Simulation summary

Q: What does hybrid DFT (HSE06) give for Sn on Si's site next to interstitial Cr in diamond cubic Si (Fd-3m) (charge +1, spin 5/2, about C2v symmetry, nucleus: Sn with 4 Si at 2.52 to 2.61 Å and 1 Cr at 2.84 Å, part of the defect, 2.84 Å from the atom with the most spin) (remark: the isotropic part lacks core polarization)?
A: The ¹¹⁹Sn isotropic hyperfine parameter is 25.5 MHz and the anisotropic part (A∥ − a)/2 of the ¹¹⁹Sn hyperfine interaction is -14.0 MHz.

Q: What does DD-PBE0 on HSE06 geometries give for a Ga–Zn defect pair (Ga_Sn–Zn_Sn) in tetragonal rutile SnO2 (charge -2, spin 1/2, about Cs symmetry, nucleus: Sn with 6 O at 2.01 to 2.09 Å, 4.74 Å from the atom with the most spin) (remark: the isotropic part lacks core polarization)?
A: The ¹¹⁹Sn isotropic hyperfine parameter is 18.1 MHz and the anisotropic part (A∥ − a)/2 of the ¹¹⁹Sn hyperfine interaction is 0.44 MHz.

Q: What does PBEsol on HSE06 geometries give for a C–Sn defect pair (C_O–Sn_Hf) in monoclinic HfO2 (charge -1, spin 1/2, on the O site with 4 Hf at a mean 2.20 Å, about C1 symmetry, nucleus: Sn with 5 O at 2.05 to 2.34 Å and 1 C at 2.06 Å, part of the defect, 2.06 Å from the atom with the most spin) (remark: this charge is never the stable one; the isotropic part lacks core polarization)?
A: The ¹¹⁹Sn isotropic hyperfine parameter is 621 MHz and the anisotropic part (A∥ − a)/2 of the ¹¹⁹Sn hyperfine interaction is -7.12 MHz.

Task: estimate the hybrid DFT (HSE06) result for Sn on Ga's site next to a vacancy of Ga in wurtzite GaN (P63mc) (charge +1, spin 3/2, about Cs symmetry, nucleus: Sn with 4 N at 1.99 to 2.08 Å, part of the defect, 4.67 Å from the atom with the most spin) (remark: the ground state is unsure; the isotropic part lacks core polarization).
Answer: ¹¹⁹Sn isotropic hyperfine parameter 16.1 MHz and anisotropic part (A∥ − a)/2 of the ¹¹⁹Sn hyperfine interaction 0.65 MHz